DFT results

Compound; System; Functional; Remark; Classical hole capture barrier at charge 0 from the configuration coordinate diagram [eV]; Marcus activation energy for hole capture by the defect in charge state 0 [eV]
GaN; defect pair of a gallium monovacancy and fluorine at an interstitial site, net spin 1 μB at charge +1 and 2 μB at charge 0; DD-r2SCAN; "the spin is unsure; may be a broken-symmetry spin state; the same atoms are lower as another defect; such barriers missed their lab check, and real ones can be far lower"; 0.21; 0.24